Calculated properties

Task: estimate the PBEsol result for Ac$_2$MgIn (Fm$\bar{3}$m).
Answer: ΔH$_f$ -0.3 eV atom⁻¹

Q: What does r2SCAN give for AgGa$_2$Ge$_2$As$_5$ (C2)?
A: The ΔH$_f$ is -0.2 eV atom⁻¹.

Task: estimate the r2SCAN result for Ta$_3$NbMo$_2$C$_2$N$_4$ (P3m1).
Answer: ΔH$_f$ -0.9 eV atom⁻¹

Task: estimate the r2SCAN+rVV10 result for cubic BaNbO$_3$.
Answer: ΔH$_f$ -3.2 eV atom⁻¹

Task: estimate the r2SCAN result for RuIr3O8 (Immm).
Answer: ΔH$_f$ -1.0 eV atom⁻¹

Task: estimate the PBEsol result for LiZr$_3$TaN$_6$ (C2).
Answer: ΔH$_f$ -1.5 eV atom⁻¹

Q: What does r2SCAN give for TiTaSbO6 (C2)?
A: The ΔH$_f$ is -2.7 eV atom⁻¹.

Q: What does r2SCAN+rVV10 give for Al$_2$S$_3$ (Cmc2$_1$)?
A: The ΔH$_f$ is -1.2 eV atom⁻¹.
As measured, Al2S3 (P61) has a formation enthalpy of -172.9 kcal/mol, or -1.5 eV/atom (298 K, combustion microbomb calorimetry).

Q: What does r2SCAN+U give for CsCuO (I41/acd)?
A: The ΔH$_f$ is -1.1 eV atom⁻¹.

Task: estimate the r2SCAN result for SrBiFeTiO$_6$ (Pc).
Answer: ΔH$_f$ -2.4 eV atom⁻¹

Task: estimate the r2SCAN result for K$_2$Ag$_2$Au (Immm).
Answer: ΔH$_f$ -0.1 eV atom⁻¹

Q: What does HSE06 give for CdSbP (P4$_1$)?
A: The ΔH$_f$ is -0.1 eV atom⁻¹.